{"compound": "monoclinic Al5As4Sb", "space_group": "Cm", "method": "MACE-MPA-0 (machine-learned potential)", "minimum optical phonon frequency ω_min at the Γ point (imaginary modes negative) [cm-1]": 70.97}
{"compound": "orthorhombic CoFeP", "space_group": "Amm2", "method": "MACE-MPA-0 (machine-learned potential)", "minimum optical phonon frequency ω_min at the Γ point (imaginary modes negative) [cm-1]": 62.17}
{"compound": "CuI", "space_group": "P4/nmm", "system": "-2% uniaxial strain along [110]", "method": "PBE+D3(BJ)", "minimum optical phonon frequency ω_min at the Γ point (imaginary modes negative) [cm-1]": 15.99}
{"compound": "orthorhombic Li4Cl3Br", "space_group": "Cmmm", "method": "vdW-DF2", "minimum optical phonon frequency ω_min at the Γ point (imaginary modes negative) [cm-1]": 81.62}
{"compound": "tetragonal WS2", "space_group": "P4_2/mnm", "method": "DFT (LDA)", "minimum optical phonon frequency ω_min at the Γ point (imaginary modes negative) [cm-1]": -70.86}
{"compound": "rhombohedral Ge7Si3", "space_group": "R3m", "method": "GFN1-xTB (tight binding)", "minimum optical phonon frequency ω_min at the Γ point (imaginary modes negative) [cm-1]": 42.70}
{"compound": "tetragonal Al2CuNi", "space_group": "P4/mmm", "system": "uniaxial [001] strain of +2%", "method": "PET-OMat-S (machine-learned potential)", "minimum optical phonon frequency ω_min at the Γ point (imaginary modes negative) [cm-1]": 142.6}
{"compound": "trigonal Zn2SnMgO4", "space_group": "P3m1", "method": "DFT-PBE", "minimum optical phonon frequency ω_min at the Γ point (imaginary modes negative) [cm-1]": 22.69}
{"compound": "Sr2H3I", "space_group": "P-3m1", "system": "+2% uniaxial strain along [1-100], other dimensions held", "method": "DFT-PBE", "minimum optical phonon frequency ω_min at the Γ point (imaginary modes negative) [cm-1]": 61.97, "average high-frequency dielectric constant": 4.501, "orientationally averaged refractive index in the long-wavelength limit": 2.122}
{"compound": "rhombohedral NbTaLi2O6", "space_group": "R-3", "method": "vdW-DF-C09", "minimum optical phonon frequency ω_min at the Γ point (imaginary modes negative) [cm-1]": -82.00}
{"compound": "AuPt", "space_group": "P4/mmm", "method": "DFT-PBEsol", "minimum optical phonon frequency ω_min at the Γ point (imaginary modes negative) [cm-1]": 102.5}
{"compound": "monoclinic Mo7Ta", "space_group": "P2/m", "method": "PET-OMat-S (machine-learned potential)", "minimum optical phonon frequency ω_min at the Γ point (imaginary modes negative) [cm-1]": 99.88}
{"compound": "orthorhombic Al5InAs6", "space_group": "Pmm2", "method": "DFT-PBEsol", "minimum optical phonon frequency ω_min at the Γ point (imaginary modes negative) [cm-1]": 50.26}
{"compound": "SnSi3", "space_group": "P-4m2", "system": "+1.5% uniaxial strain along [110]", "method": "PET-OMat-S (machine-learned potential)", "minimum optical phonon frequency ω_min at the Γ point (imaginary modes negative) [cm-1]": 98.76}
{"compound": "tetragonal LaCa3Ge8", "space_group": "P-4m2", "method": "PET-OMAD-S (machine-learned potential)", "minimum optical phonon frequency ω_min at the Γ point (imaginary modes negative) [cm-1]": -47.62}
{"compound": "MoPtSi", "space_group": "F-43m", "method": "DFT (LDA)", "minimum optical phonon frequency ω_min at the Γ point (imaginary modes negative) [cm-1]": 224.8}